Calculated properties

crystal & symmetry & case & functional & remark & result \\
\hline
Ni$_3$Sb & #194 & (0001) in-plane biaxial strain of +1.5% & DFT (PBEsol) & - & lowest optical phonon at the zone centre (negative if imaginary) 92.14 cm⁻¹ \\
CdCu & #38 & - & DFT (PBEsol) & doubtful & mean distance to the nearest neighbour 2.665 Å; lattice constant a 2.813 Å; lattice constant b 2.850 Å; mean distance from the Cd site to its 10 nearest neighbours 2.763 Å \\